Computed values

* BaCaMg₄Bi₄ [Cmmm]: PBEsol+D3(BJ) (remark: doubtful: it includes the strain energy of another functional's geometry) alloy formation enthalpy from the I4/mmm parent compounds BaMg₂Bi₂ and CaMg₂Bi₂ 4.737 meV/atom